Simulation summary

Sr₂OI₂ [#72], +2% biaxial strain in the (100) plane, other dimensions held by DFT-PBEsol (remark: without LO-TO splitting) -> ω_max(Γ) 433 cm-1
Al₂La₂Se [#166] by DFT-HSE06 (remark: without LO-TO splitting) -> ω_max(Γ) 405 cm-1
CoAuSe₂ [#194], on the lattice of AuCoS2 by PET-MAD-S 1.6 (machine-learned potential) (remark: without LO-TO splitting) -> ω_max(Γ) 392 cm-1
Al₂TaTi [#10] by EAM (force field) (remark: without LO-TO splitting) -> ω_max(Γ) 282 cm-1
cubic antiperovskite AuCa₃N, -2.4% uniaxial strain along [001] by optB88-vdW (remark: without LO-TO splitting) -> ω_max(Γ) 403 cm-1
AgAuZr₂ [#65], on the lattice of Zr2AuZn by DFT-PBEsol (remark: without LO-TO splitting) -> ω_max(Γ) 230 cm-1
ZnMg₆S₂Se₅ [#160] by DFT-r2SCAN (remark: without LO-TO splitting) -> ω_max(Γ) 395 cm-1
Mo2Cr3Fe [R-3m], -3% uniaxial strain along [11-20] by DFT-HSE06 (remark: without LO-TO splitting) -> ω_max(Γ) 364 cm-1
Zr3C2 [P-3m1], +1.5% biaxial strain in the (11-20) plane, other dimensions held by DFT-HSE06 (remark: without LO-TO splitting) -> ω_max(Γ) 571 cm-1
Ba₄Se₃Te [#139] by DFT-PBEsol (remark: without LO-TO splitting) -> ω_max(Γ) 133 cm-1
K₂TlCsI₄ [#10] by SevenNet-l3i5 (machine-learned potential) (remark: without LO-TO splitting) -> ω_max(Γ) 104 cm-1
CoCaLiH₆ [#216] by DFT-PBEsol (remark: without LO-TO splitting) -> ω_max(Γ) 1888 cm-1
Hg₂Cd₂PbSe₅ [#119] by DFT-r2SCAN (remark: without LO-TO splitting) -> ω_max(Γ) 181 cm-1
CsKNaSb [P-3m1], -3% uniaxial strain along [11-20] by PET-OMat-S (machine-learned potential) (remark: without LO-TO splitting) -> ω_max(Γ) 154 cm-1
PdCs₂S₂ [#71] by DFT-PBEsol (remark: without LO-TO splitting) -> ω_max(Γ) 315 cm-1
AlGaPd [#216] by HISS (remark: without LO-TO splitting) -> ω_max(Γ) 249 cm-1
CuIrLi₄ [#97] by PET-OMat-S (machine-learned potential) (remark: without LO-TO splitting) -> ω_max(Γ) 394 cm-1
SrCuAs [P63/mmc] by PET-OMAD-S (machine-learned potential) (remark: without LO-TO splitting) -> ω_max(Γ) 203 cm-1
InPdPtZr [#216] by DFT-HSE06 (remark: without LO-TO splitting) -> ω_max(Γ) 169 cm-1
Al4N3P [Cm] by DFT-PBEsol (remark: without LO-TO splitting) -> ω_max(Γ) 641 cm-1
PdV₂SrO₈ [#147] by PET-MAD-S 1.6 (machine-learned potential) (remark: without LO-TO splitting) -> ω_max(Γ) 966 cm-1
AlY₃O [#221] by BEEF-vdW (remark: without LO-TO splitting) -> ω_max(Γ) 405 cm-1
PdF₄ [#43], +0.8% biaxial strain in the (001) plane by DFT-PBEsol (remark: without LO-TO splitting) -> ω_max(Γ) 659 cm-1
H₅NBr₂ [#44] by HSE06+D3 (remark: without LO-TO splitting) -> ω_max(Γ) 3329 cm-1